Computed values

Within RPBE//rev-vdW-DF2, CH2N(CH2)NH2 on the (111) surface of copper (remark: the same calculation in rev-vdW-DF2 missed its lab check) is found to have a formation energy w.r.t. CH4(g) + NH3(g) + H2(g) of 5.58 eV. Within LAK on r²SCAN geometries, a Zn atom (bonded to 4 O at 1.94 to 1.97 Å) in a-InGaZnO4 model prepared by cooling at 3 K/ps (defect-free, quenched sample 2) (remark: such values missed their lab check; a learned potential made the glass) is found to have a ⁶⁷Zn quadrupolar coupling constant C_Q of -13.1 MHz.